Calculated properties

r²SCAN gives L10 NiCo an interband ε2 (3 eV) of 16 and an interband ε2 (5 eV) of 4.0.
r²SCAN+rVV10 gives rock-salt YbSe (Fm-3m) an absorption of a small sphere in water (400 to 700 nm) of 11 μm²/μm³ and an absorption of a small sphere in water (700 to 1350 nm) of 12 μm²/μm³.
r²SCAN predicts that Al2ZrSc (Pmma) has a unscreened plasma energy of free electrons of 3.58 eV, a least unscreened plasma energy over polarisations of 3.33 eV, a lowest plasmon of 15.48 eV, a plasmonic quality −ε1/ε2 at 633 nm of 0.02, a sunlight absorbed by an opaque piece of 44 % and a daylight through a 10 nm film of 24 %.
r²SCAN gives TiPdPtCu (F-43m) a wavelength (dip in reflectance) of 410 nm and a reflectance (dip in reflectance) of 48 %.